Simulation summary

orthorhombic Sr2Pd2ZnGa [Ibam]
functional: DFT (r2SCAN)
ε_2^inter(0.5 eV): 74
ε_2^inter(0.75 eV): 43
ε_2^inter(1 eV): 23
ε_2^inter(1.25 eV): 17
ε_2^inter(1.5 eV): 18
ε_2^inter(2 eV): 11

hexagonal ScPtSn [P-62c]
functional: DFT (r2SCAN)
ε_2^inter(0.5 eV): 26
ε_2^inter(0.75 eV): 13
ε_2^inter(1 eV): 22
ε_2^inter(1.25 eV): 29
ε_2^inter(1.5 eV): 23
ε_2^inter(2 eV): 22

Ti2FeCo [Fm-3m]
functional: DFT (r2SCAN)
ε_2^inter(3 eV): 23
ε_2^inter(5 eV): 11

trigonal KYCu2Sb2 [P-3m1]
functional: r2SCAN+rVV10
ε_2^inter(3 eV): 9.2
ε_2^inter(5 eV): 8.1

Sr2GaSn3 [Cm]
functional: DFT (r2SCAN)
ε_2^inter(0.5 eV): 26
ε_2^inter(0.75 eV): 23
ε_2^inter(1 eV): 27
ε_2^inter(1.25 eV): 22
ε_2^inter(1.5 eV): 20
ε_2^inter(2 eV): 23

orthorhombic Pd5PtZn6 [Immm]
functional: DFT (r2SCAN)
ε_2^inter(3 eV): 8.4
ε_2^inter(5 eV): 7.2

orthorhombic La3GaN [Imma]
functional: r2SCAN+rVV10
ε_2^inter(3 eV): 8.1
ε_2^inter(5 eV): 7.5

La2RuIn [Cmcm]
functional: DFT (r2SCAN)
ε_2^inter(0.5 eV): 48
ε_2^inter(0.75 eV): 32
ε_2^inter(1 eV): 25
ε_2^inter(1.25 eV): 23
ε_2^inter(1.5 eV): 24
ε_2^inter(2 eV): 21

hexagonal Y3NiGa2Al3 [P-62m]
functional: DFT (r2SCAN)
ε_2^inter(3 eV): 16
ε_2^inter(5 eV): 8.4

monoclinic Cu7Ag [C2/m]
functional: DFT (r2SCAN)
ε_2^inter(3 eV): 6.4
ε_2^inter(5 eV): 6.4

γ′-Ni3Al
functional: DFT (r2SCAN)
ε_2^inter(3 eV): 9.8
ε_2^inter(5 eV): 7.7

tetragonal UPSe [P4/nmm]
functional: DFT (r2SCAN)
ε_2^inter(0.5 eV): 25
ε_2^inter(0.75 eV): 19
ε_2^inter(1 eV): 23
ε_2^inter(1.25 eV): 15
ε_2^inter(1.5 eV): 12
ε_2^inter(2 eV): 6.1

orthorhombic Cu3Zn2Al [Cmmm]
functional: DFT (r2SCAN)
ε_2^inter(3 eV): 16
ε_2^inter(5 eV): 5.2

tetragonal Ta5CrFe4 [P4/mmm]
functional: DFT (r2SCAN)
ε_2^inter(3 eV): 21
ε_2^inter(5 eV): 15

orthorhombic BaSn5 [Immm]
functional: DFT (r2SCAN)
ε_2^inter(3 eV): 8.5
ε_2^inter(5 eV): 5.3

tetragonal Ta4CoSi [P4/mcc]
functional: DFT (r2SCAN)
ε_2^inter(3 eV): 21
ε_2^inter(5 eV): 12